We ran r2SCAN+D3(BJ) on molybdenum incorporated on the hafnium sublattice in rhombohedral Hf₂PSe₂ (R3̄m, no. 166) (1 out of 14) and found that its density of states within about 0.4 eV of the Fermi energy is 0.255 states/eV per atom.
We ran r2SCAN on V substituting for Mo in MoN (P3m1) (1 in 18) and found that its density of states within about 0.4 eV of the Fermi energy is 0.539 states/eV per atom.
We ran PBEsol on Al substituting for Cu (4-fold site) in alpha-Cu3V2O8 (P-1) (1 in 6) and found that its density of states within about 0.4 eV of the Fermi energy is 0.257 states/eV per atom, its DOS spin polarization near E_F is -52.21 %, its net spin magnetization integrated over the cell is 3.999 μB and its maximum atom-resolved spin moment is 0.556 μB.
When a neutral O interstitial in Ti5Al2C2N (R-3m) (40-atom cell) is calculated with HSE06, the density of states within about 0.4 eV of the Fermi energy is 0.292 states/eV per atom.
When ruthenium incorporated on the iron sublattice in hexagonal NbFeB₄ (P6/mmm, no. 191) (1 out of 4) is calculated with v2-sregTM, the density of states within about 0.4 eV of the Fermi energy is 0.347 states/eV per atom.
We ran HSE06 on boron incorporated on the carbon sublattice in hexagonal Nb₂CN (P6₃/mmc, no. 194) (1 out of 8) and found that its density of states within about 0.4 eV of the Fermi energy is 0.310 states/eV per atom.
When Pb substituting for Ir in TaIrSi (Pnma) (1 in 8) is calculated with PBEsol, the density of states within about 0.4 eV of the Fermi energy is 0.444 states/eV per atom.
We ran PBEsol on silicon incorporated on the gallium sublattice (next to 4 As) in orthorhombic InGa₂NAs₂ (Imm2, no. 44) (with 10% silicon) and found that its density of states within about 0.4 eV of the Fermi energy is 0.132 states/eV per atom.
We ran r2SCAN+rVV10+SOC on antimony incorporated on the bismuth sublattice in cubic Y₄Bi₃ (I4̄3d, no. 220) (1 out of 12) and found that its density of states within about 0.4 eV of the Fermi energy is 0.926 states/eV per atom.
When a neutral Ti-on-Al antisite in Ti2TaRu4Al (R3m) (32-atom cell) is calculated with r2SCAN, the density of states within about 0.4 eV of the Fermi energy is 0.207 states/eV per atom.
We ran r2SCAN-L on platinum incorporated on the iridium sublattice in rhombohedral RuIrNi₂Al₄ (R3̄m, no. 166) (1 out of 4) and found that its density of states within about 0.4 eV of the Fermi energy is 0.487 states/eV per atom.
We ran rMS-RPBEl on neutral palladium on the lanthanum site in tetragonal La₂Pd₃InSi₄ (P4̄m2, no. 115) (30-site supercell) and found that its density of states within about 0.4 eV of the Fermi energy is 0.363 states/eV per atom.
When lithium incorporated on the cobalt sublattice in Heusler MnCo₂Sn (with 12.5% lithium) is calculated with r2SCAN, the density of states within about 0.4 eV of the Fermi energy is 0.432 states/eV per atom, the DOS spin polarization near E_F is -1.77 %, the net spin magnetization integrated over the cell is 21.05 μB and the maximum atom-resolved spin moment is 3.582 μB.
When monoclinic Mn₃ReO₆ (P2₁/c, no. 14) is calculated with r2SCAN (remark: not the ground state; doubtful: the run may have ended in a false, metastable or unconverged electronic or spin state), the density of states within about 0.4 eV of the Fermi energy is 0.262 states/eV per atom and the DOS spin polarization near E_F is -34.75 %.
When zirconium incorporated on the titanium sublattice in orthorhombic Ti₂Co₃Al (Cmmm, no. 65) (1 out of 8) is calculated with PBEsol, the density of states within about 0.4 eV of the Fermi energy is 0.780 states/eV per atom, the DOS spin polarization near E_F is 17.76 %, the net spin magnetization integrated over the cell is 7.048 μB and the maximum atom-resolved spin moment is 0.709 μB.
We ran LDA on antimony incorporated on the tin sublattice in rhombohedral Co₄Ga₃Sn (R3̄m, no. 166) (1 out of 4) and found that its density of states within about 0.4 eV of the Fermi energy is 0.691 states/eV per atom, its DOS spin polarization near E_F is 2.16 % and its maximum atom-resolved spin moment is 0.490 μB.